Simulation summary

## Re2N3 [Cmcm, #63], (131) slab
r2SCAN results
work function Φ: 5.28 eV

## FeMn2N3 [P-3m1, #164], (10-10) slab
r2SCAN results
work function Φ: 4.27 eV

## Nb2MnO3 [P4/mmm, #123], (221) slab
PBEsol results
work function Φ: 3.97 eV

## CaRh3Te6 [P-31m], (2-1-12) surface
r2SCAN results
work function Φ: 4.66 eV

## Cu3S2 [P-42_1m, #113], (100) slab
r2SCAN results
work function Φ: 5.18 eV

## L21 SnTiFe2, (110) slab
r²SCAN+rVV10 results
work function Φ: 4.54 eV

## Be2RhNiTa2 [Cmcm, #63], (023) slab, without spin polarization
r2SCAN results
work function Φ: 4.21 eV

## Hg2Ag3Sc [P4/mmm, #123], (102) slab
r2SCAN results
work function Φ: 4.11 eV

## AuOsTa2 [P4/nmm, #129], (001) slab
r2SCAN results
work function Φ: 4.23 eV

## Sc5Zr5N4 [P-3m1], (10-12) surface
r2SCAN results
work function Φ: 3.25 eV

## TiRe [Pm-3m], (211) surface
r2SCAN results
work function Φ: 4.11 eV

## CuTiGe [I4/mmm, #139], (001) slab
r2SCAN results
work function Φ: 3.56 eV

## Ga2Ag4Mg5 [Pbam, #55], (100) slab
r2SCAN results
work function Φ: 4.12 eV

## Al2Hg2Pd2Ni [Cmmm, #65], (010) slab, without spin polarization
r2SCAN results
work function Φ: 4.33 eV

## LaCo3Ga4 [P4/mmm], (101) surface
r2SCAN results
work function Φ: 3.36 eV

## AlTa2Ti2C3 [P6_3mc, #186], (10-10) slab
r2SCAN results
work function Φ: 4.00 eV

## PtYGe [Pnma, #62], (201) slab
r2SCAN results
work function Φ: 3.56 eV

## Pt3Ga3Ge4 [Im-3m], (211) surface
r2SCAN results
work function Φ: 4.41 eV

## Bi2Zr [I4/mcm, #140], (101) slab
r2SCAN results
work function Φ: 4.22 eV

## Au2CuAl [Fm-3m], (331) surface
PBEsol results
work function Φ: 4.80 eV

## SnOs4Hf2Si [P4/mmm, #123], (112) slab
r2SCAN results
work function Φ: 4.44 eV

## MnIr3Ga2 [Immm], (100) surface
r2SCAN results
work function Φ: 5.01 eV

## Pd2SrAs2 [P4/mmm, #123], (001) slab
r2SCAN results
work function Φ: 2.53 eV

## Ru14B9 [P6_3/mmc, #194], (0001) slab
r2SCAN results
work function Φ: 4.25 eV